According to revTPSS, TaP (space group I4₁md, No. 109) (uniaxially strained by -1.6% along [110]) has an energy relative to the unstrained cell of 5.503 meV/atom and a uniaxial stress, positive in tension of -7.081 GPa.
According to rVV10, HfZrSnSe6 (space group P312) (-1.5% biaxial strain in the (0001) plane) has an energy relative to the unstrained cell of 4.259 meV/atom and a mean in-plane stress, positive in tension of -1.703 GPa.
At the MACE-MPA-0+D3(BJ) (machine-learned potential) level, Al₂BP₃ (space group I4̄m2, No. 119) (+2.25% shear, axes [110] and [001]) shows an energy relative to the unstrained cell of 1.569 meV/atom and a shear stress of 1.321 GPa.
According to DFT (r2SCAN), La₄Se₃O₄ (space group Amm2, No. 38) (-2.4% biaxial (010) strain at constant perpendicular cell length) has an energy relative to the unstrained cell of 14.40 meV/atom and a mean in-plane stress, positive in tension of -4.791 GPa.
According to MACE-MPA-0 (machine-learned potential), Fe2CoNiPd4P4 (space group I-42m) (+6.75% shear strain between [100] and [001]) has an energy relative to the unstrained cell of 9.309 meV/atom and a shear stress of 3.373 GPa.
At the DFT (r2SCAN) level, VTl₃O₄ (space group Imm2, No. 44) (uniaxially strained by +0.75% along [100]) shows an energy relative to the unstrained cell of 0.174 meV/atom and a uniaxial stress, positive in tension of 0.382 GPa.
According to DFT (PBEsol), Cu4Hg2SiGeS8 (space group Pm) (+1% uniaxial strain along [100]) has an energy relative to the unstrained cell of 0.729 meV/atom and a uniaxial stress, positive in tension of 1.224 GPa.
At the PET-OMat-S (machine-learned potential) level, L12 Rh₃Nb (-3% biaxial (111) strain at constant perpendicular cell length) shows an energy relative to the unstrained cell of 55.23 meV/atom and a mean in-plane stress, positive in tension of -21.86 GPa.
At the DFT-LDA level, Ga₂NP (space group R3m, No. 160) ((0001) plane strained biaxially by +1.5%) shows an energy relative to the unstrained cell of 4.950 meV/atom and a mean in-plane stress, positive in tension of 3.315 GPa.
According to PET-OMat-S (machine-learned potential), CuAuSrGe₂ (space group I4̄m2, No. 119) (+2.25% biaxial (001) strain at constant perpendicular cell length) has an energy relative to the unstrained cell of 8.519 meV/atom and a mean in-plane stress, positive in tension of 2.792 GPa.
At the DFT (PBEsol) level, M-type TaLuO₄ (space group C2/c, No. 15) (-1.5% [001] uniaxial strain, lateral dimensions fixed) shows an energy relative to the unstrained cell of 3.041 meV/atom and a uniaxial stress, positive in tension of -5.620 GPa.
At the Tersoff (force field) level, Ge₃Si (space group P3m1, No. 156) ((0001) plane strained biaxially by +1%) shows an energy relative to the unstrained cell of 2.589 meV/atom and a mean in-plane stress, positive in tension of 1.861 GPa.
At the DFT (PBEsol) level, RbGaH4 (space group F-43m) (+1% biaxial strain in the (111) plane) shows an energy relative to the unstrained cell of 0.191 meV/atom and a mean in-plane stress, positive in tension of 0.177 GPa.
At the DFT (PBEsol) level, SiSn (space group Fmmm, No. 69) (+1.6% biaxial (010) strain at constant perpendicular cell length) shows an energy relative to the unstrained cell of 5.526 meV/atom and a mean in-plane stress, positive in tension of 2.042 GPa.
At the mBEEF level, SrCa4CdSe6 (space group C2/m) (-1.2% biaxial strain in the (010) plane) shows an energy relative to the unstrained cell of 2.630 meV/atom and a mean in-plane stress, positive in tension of -1.375 GPa.
At the vdW-DF-cx level, Be₂SeTe (space group I4̄2d, No. 122) ((100) plane strained biaxially by +1.5%) shows an energy relative to the unstrained cell of 3.092 meV/atom and a mean in-plane stress, positive in tension of 1.655 GPa.